{"compound": "chlorine substituting for oxygen in amorphous InGaZnO4 with a low density of 5.24 g/cm³", "system": "at an O site originally bonded to Ga at 1.86 Å, Ga at 1.90 Å, Zn at 2.03 Å, Zn at 2.27 Å, Fermi level at the conduction band minimum, against ½Cl2 and ½O2", "method": "HSE06 hybrid DFT", "remark": "a learned potential made the glass; not checked against measurements; one site in one model; the ion has left its site, so it's more like an interstitial near a neutral vacancy; a lower form of another sort isn't counted", "formation energy in charge state -1 [eV]": 2.53}
{"compound": "quartz (SiO2)", "space_group": "P3_221", "system": "O(i)–C(Si), charge +1, C1 symmetry, atom: the defect's O, with 1 O as neighbours", "method": "r2SCAN meta-GGA", "on-site force constant along the stiffest axis (all other atoms fixed) [eV/Å²]": 41.2, "self-force constant along the middle principal axis with the rest of the lattice frozen [eV/Å²]": 3.04, "on-site IFC (softest axis, other atoms fixed) [eV/Å²]": 1.36}